First-principles data

reaction Ir(MeCp)(chd)* → Ir(cyclo[C(CH2)CHCHCHCH])(chd)* + H* on Ir(111), chd: 1,3-cyclohexadiene
functional: rev-vdW-DF2
remark: this method missed its lab check
activation barrier from the adsorbed reactant: 0.60 eV
energy of the transition state relative to the gas-phase reactant: -0.58 eV

decomposition of surface-bound CH2CHCC to surface-bound CHCHCC and hydrogen adatom on Mo(111)
functional: r²SCAN+rVV10//rev-vdW-DF2
remark: the same calculation in rev-vdW-DF2 missed its lab check
activation barrier from the adsorbed reactant: 0.70 eV

reaction Cu(iPr-amd)* → Cu* + iPr-amd* on Cu(111), iPr-amd: N,N'-diisopropylacetamidinate
functional: RPBE//rev-vdW-DF2
activation barrier from the adsorbed reactant: 0.73 eV
energy of the transition state relative to the gas-phase reactant: -0.44 eV

splitting of adsorbed CO into C and O adatoms on N/Ti-terminated TiN(100)
functional: RPBE//rev-vdW-DF2
activation barrier from the adsorbed reactant: 1.86 eV
energy of the transition state relative to the gas-phase reactant: 1.38 eV

CH3NC(CH3)(O)NCH3* → CH3NC(CH3)O* + CH3N* on Rh(111)
functional: r²SCAN+rVV10//rev-vdW-DF2
remark: the same calculation in rev-vdW-DF2 missed its lab check; the slab's lower magnetic state isn't used
activation barrier from the adsorbed reactant: 0.29 eV

elementary step SiH3SiH2SiH2* + * → SiH3SiH2* + SiH2* on Si-terminated TiSi2(111) in the C54 phase
functional: rev-vdW-DF2
remark: this method missed its lab check
activation barrier from the adsorbed reactant: 0.47 eV

Al(CH3CH(CH2)CH3)* decomposition to Al* and CH3CH(CH2)CH3* on aluminum-terminated RuAl(100)
functional: r²SCAN+rVV10//rev-vdW-DF2
remark: the same calculation in rev-vdW-DF2 missed its lab check
activation barrier from the adsorbed reactant: 0.36 eV

the reaction Ta(NH3)F5* → TaF5* + NH3* on N-terminated ε-TaN(10-11)
functional: optB88-vdW//rev-vdW-DF2
remark: the same calculation in rev-vdW-DF2 missed its lab check; the barrier may be far too high, as the path may not begin at the reactant's lowest pose
activation barrier from the adsorbed reactant: 1.31 eV

*Al(CH3)3 decomposition to *Al(CH3)2 + *CH3 over the Al-terminated (001) facet of θ-phase CuAl2 with CH3 preadsorbed at 4.1 nm⁻², surface cell area 1.46 nm²
functional: RPBE//rev-vdW-DF2
remark: the surface itself rearranges; the saddle has no imaginary mode on a rigid slab
activation barrier from the adsorbed reactant: 0.46 eV

decomposition of surface-bound NHN to surface-bound N2 and hydrogen adatom on Ru(10-15)
functional: rev-vdW-DF2
remark: this method missed its lab check
activation barrier from the adsorbed reactant: 1.07 eV

CH3CH(CH3)NCCHNC(CH3)CH3* fragmentation step giving CH3CH(CH3)NCCH* + CH3C(CH3)N* on a CoSi(100) slab with an Co/Si mixed termination
functional: optB88-vdW//rev-vdW-DF2
remark: the same calculation in rev-vdW-DF2 missed its lab check; the barrier may be too low, as DFT didn't follow the whole path
activation barrier from the adsorbed reactant: 1.44 eV
energy of the transition state relative to the gas-phase reactant: -2.10 eV

surface reaction SiClCH3* → SiCH3* + Cl* on the Si-terminated MnP-type RhSi(011) surface (axes b < a < c)
functional: rev-vdW-DF2
remark: this method missed its lab check
activation barrier from the adsorbed reactant: 0.24 eV

surface reaction CHC(a) → C2(a) + H(a) on the Si termination of HfSi(210) (unit cell axes b < c < a)
functional: optB88-vdW//rev-vdW-DF2
remark: the same calculation in rev-vdW-DF2 missed its lab check
activation barrier from the adsorbed reactant: 1.00 eV

the reaction CH3N(CH3)CH2CHN(CH3)CH3* → CH3N(CH3)CH2CN(CH3)CH3* + H* on Co(0001)
functional: rev-vdW-DF2
remark: this method missed its lab check
activation barrier from the adsorbed reactant: 0.42 eV

reaction MoH2(Cp)* → MoH(Cp)* + H* on Mo/N-terminated β-Mo2N(001)
functional: RPBE//rev-vdW-DF2
activation barrier from the adsorbed reactant: 0.46 eV

reaction Al(CH3CH(CH2)CH3)3F* → Al(CH3CH(CH2)CH3)2F* + CH3CH(CH2)CH3* on Al-terminated γ-TiAl(110)
functional: rev-vdW-DF2
remark: this method missed its lab check
activation barrier from the adsorbed reactant: 0.73 eV

the reaction SiHF3* → SiHF2* + F* on Ni/Si-terminated NiSi(010) (axes b < a < c)
functional: r²SCAN+rVV10//rev-vdW-DF2
remark: the same calculation in rev-vdW-DF2 missed its lab check; the saddle has no imaginary mode on a rigid slab
activation barrier from the adsorbed reactant: 0.19 eV
energy of the transition state relative to the gas-phase reactant: -0.40 eV

Pt(CH3)2* → Pt(CH2)(CH3)* + H* step on the Si-terminated PtSi(011) slab (axes b < a < c)
functional: RPBE//rev-vdW-DF2
remark: a pose with a barely broken bond is lower
activation barrier from the adsorbed reactant: 1.91 eV

cyclo[CCHCH(O)CH2CH2CH]_ads → cyclo[CCCH2CH2CH(O)CH]_ads + H_ads at the tungsten (110) surface
functional: optB88-vdW//rev-vdW-DF2
remark: the same calculation in rev-vdW-DF2 missed its lab check
activation barrier from the adsorbed reactant: 0.38 eV

scission of chemisorbed SiH2OH into adsorbed SiHOH and adsorbed H on CsCl-type RuSi(110) with Ru/Si termination
functional: rev-vdW-DF2
remark: this method missed its lab check
activation barrier from the adsorbed reactant: 0.51 eV

the reaction Ta(CH3CH(CH2)CH3)I4* → Ta(CH3C(CH2)CH3)I4* + H* on Al-terminated Al3Ta(110)
functional: optB88-vdW//rev-vdW-DF2
remark: the same calculation in rev-vdW-DF2 missed its lab check
activation barrier from the adsorbed reactant: 1.30 eV

the reaction SiClCH3* → SiCH3* + Cl* on Si-terminated IrSi(011) (axes b < a < c)
functional: RPBE//rev-vdW-DF2
activation barrier from the adsorbed reactant: 0.24 eV

CH3C(O)CHC(CH2)O(ads) → CH3C(O)CHCCH2(ads) + O(ads) on Si-terminated NiSi2(111)
functional: r²SCAN+rVV10//rev-vdW-DF2
remark: the same calculation in rev-vdW-DF2 missed its lab check; the surface itself rearranges
activation barrier from the adsorbed reactant: 0.73 eV

the reaction SiCl3F* → SiCl3* + F* on Si-terminated hexagonal MoSi2(10-11)
functional: rev-vdW-DF2
remark: this method missed its lab check
activation barrier from the adsorbed reactant: 1.03 eV
energy of the transition state relative to the gas-phase reactant: 0.62 eV